1. low-cristobalite SiO$_2$(101) (single-silanol coverage: 4.9 nm⁻²), band of the Si-O stretch of OH bonded to Si (mixed with the motion of the slab's own bonds; 2 modes per cell) at the reacting site before the step O-HfCl3* + tBuOH → O-HfCl2(OtBu)* + HCl (earlier: HfCl4 binds at O-H and loses Cl as HCl), slab model with a cell area of 1.6 nm²: DFT (PBEsol) (remark: not checked against measurements) infrared intensity (per cell, field normal to the surface) 3.9 km/mol